Formula & Symmetry & System & Functional & Remark & Result \\
\hline
indium gallium aluminum selenide (In$_2$GaAlSe$_6$) & C2/c & (001) face, t$_{film}$ = 10.5 Å & HSE06 hybrid DFT & - & theoretical band gap 2.31 eV \\
Heusler ZrNi2In & Fm-3m & (110) surface, 8.8 Å film & r2SCAN meta-GGA & - & mean distance to the nearest neighbour 2.595 Å; distance between the film's outermost nuclei 6.866 Å; shortest distance between two atoms 2.548 Å \\
Pd2AuSn & P4/mmm & neutral Au vacancy, 32-atom cell, from the pure elements & DFT (PBEsol) & - & formation energy 0.64 eV \\
intermetallic TiNb$_2$Mo$_3$ & Amm2 & (110) face, t$_{film}$ = 7.8 Å & DFT (PBEsol) & - & surface energy 2.95 J/m2 \\
PtPd5 & P-6m2 & - & EAM (force field) & - & shear modulus (Hill average) 54.64 GPa; Young's modulus (Hill average) 150.8 GPa; elastic constant C11 309.8 GPa; elastic constant C12 188.6 GPa; elastic constant C13 144.0 GPa; elastic constant C33 308.7 GPa \\
HfTiGe$_2$O$_8$ & Imm2 & - & WC & - & theoretical band gap 1.63 eV \\
strontium zinc nitride (Sr$_3$ZnN) & R$\bar{3}$m & Mg at the Zn position, 1 out of 7 & HSE06 hybrid DFT & - & density of states within about 0.4 eV of the Fermi level 0.575 states/eV per atom \\
Ba$_5$Bi$_2$OTe & P4/mmm & - & TASK & - & theoretical widest gap near the Fermi level 1.647 eV; theoretical gap between filled and empty levels 1.647 eV \\
intermetallic LaAu$_2$AgAl$_2$ & P$\bar{3}$m1 & neutral Au on the Al site, relative to the pure elements, supercell of 24 atoms & DFT (PBEsol) & doubtful: it relaxed to a cell whose proportions differ from the given one's by over 8% & formation energy 0.59 eV \\
yttrium zirconium oxide (Y$_6$ZrO$_{12}$) & R$\bar{3}$ & neutral Y monovacancy, supercell of 38 atoms & r2SCAN meta-GGA & - & mean outward shift of the defect site's first shell of neighbours 0.365 Å; largest shift of a host atom 0.887 Å \\
Ag5ZnIn & P4/mmm & Si substituting for In, 1 in 4 & r²SCAN+rVV10 & - & substitution energy 1.06 eV \\
ZrSnSiGeO$_8$ & I$\bar{4}$m2 & - & DFT (PBEsol) & - & hole mass (harmonic mean over directions) 2.428 m_e; shear modulus (Hill average) 86.50 GPa; Young's modulus (Hill average) 226.3 GPa; elastic constant C11 342.7 GPa; elastic constant C12 61.56 GPa; elastic constant C13 139.4 GPa \\